The (110) surface plane of VLiCs$_{2}$O$_{4}$ (Cmc2$_{1}$, No. 36) (Cs termination above O and O, from the bulk band edges) was studied in HSE, where its conduction band minimum below the vacuum level equals 0.10 eV.

The (001) surface plane of La$_{2}$CP (P1, No. 1) (half a layer of La termination above P) was studied in r²SCAN, where its work function Φ equals 1.96 eV.

Si on Ga's site in Ag2Ga2Te3Se (C2) (in the growth that favours it most) was studied in r2SCAN+rVV10 with HSE06 band edges (remark: further charges may be stable), where its defect formation energy E^f for a mid-gap Fermi level equals 0.79 eV.

Within r²SCAN, the (010) surface plane of ordered Hf$_{0.5}$Zr$_{0.5}$O$_{2}$ (Cmmm, No. 65) (O termination above HfZrO$_{2}$) is found to have a change in distance of the outermost O atoms from the slab midplane on relaxation of 0.03 Å.

Carbon at the arsenic position in MgSr$_{2}$As$_{2}$ (Cmc2$_{1}$, No. 36) (4a site at (0, 0.17, 0.73)) was studied in r2SCAN+rVV10 with HSE06 band edges, where its number of singly occupied orbitals in the 0 charge state equals 1 and its number of singly occupied orbitals in the -1 charge state equals 0.00.

Within r²SCAN, a configurationally random alloy of BAs$_{0.077}$N$_{0.923}$ (F$\bar{4}$3m, No. 216) is found to have a mean atomic volume of 6.4 Å³/atom.

Within HSE, lead at the carbon position in 4H-carborundum (2b position, fractional coordinates 1/3, 2/3, 0.44) is found to have a zero-phonon line (ZPL) for electron capture at q = +1 of 2.06 eV, a lattice relaxation energy for electron capture by the +1 charge state of 0.41 eV, a mean phonon energy ħω for electron capture at q = +1 of 80 meV, a lower bound on the HR factor for electron capture at charge +1 of 5.2, a classical NMP barrier (e⁻ capture, initial charge state +1) of 1.62 eV and an emission peak energy for radiative electron capture in charge state +1 of 1.64 eV.

Within r2SCAN with HSE06 band edges, C on Al's site in Al2CS (P-4m2) (in the growth that favours it most) is found to have a formation energy in the +1 charge state with the Fermi level at the valence band maximum of 2.13 eV and a formation energy in the 0 charge state with the Fermi level at the valence band maximum of 3.27 eV.

Chromium at the gallium position in ordered GaSb$_{0.125}$As$_{0.875}$ (F$\bar{4}$3m, No. 216) (16e Wyckoff site, (x, y, z) = (0.13, 0.13, 0.13)) was studied in HSE, where its zero-phonon line (ZPL) for hole capture at q = -1 equals 0.68 eV, its reorganization energy for hole capture by the q = -1 defect equals 0.13 eV, its average phonon energy for hole capture in charge state -1 equals 23 meV, its lower limit of the Huang-Rhys parameter for hole capture at q = -1 equals 5.6, its classical barrier ΔE$_{b}$ for non-radiative hole capture in the -1 charge state equals 0.60 eV and its peak photon energy emitted if hole capture by the -1 charge state is radiative equals 0.55 eV.

The (010) surface plane of Ga$_{2}$Ge$_{2}$O$_{7}$ (C2/m, No. 12) (Ga termination above 2 O, from the bulk band edges) was studied in r²SCAN, where its conduction band minimum below the vacuum level equals 5.33 eV.

The (0001) surface plane of Be$_{2}$MgN$_{2}$ (P$\bar{3}$m1, No. 164) (Be termination above N, from the bulk band edges) was studied in HSE, where its ionization potential (IP) equals 5.04 eV.

The O–P antisite pair in B-type aluminium metaphosphate (P2$_{1}$/c, No. 14) (charge: 0) was studied in r²SCAN (remark: ends as another defect, in which an exchanged atom lies far from the site that it was given), where its close anti-site pair energy equals 11.20 eV.